AM05 predicts that Cu2HgSnS4 (I-42m) (remark: doubtful: it includes the strain energy of another functional's geometry) has an E$_f$ of -0.3 eV per atom. r2SCAN predicts that SnPb$_2$Mg$_2$Se$_2$Te$_3$ (No. 44) has an E$_f$ of -0.7 eV per atom.